Compound & Space group & Case & Theory & HSE06 Curie temperature by total-energy mapping [K] & measured \\
\hline
ferric sulfate & P2$_1$/c & transition: Curie & HSE06 fit to orders, Monte Carlo & 26 & Curie temperature 28.8 K (monoclinic, L-type ferrimagnetic ordering temperature) \\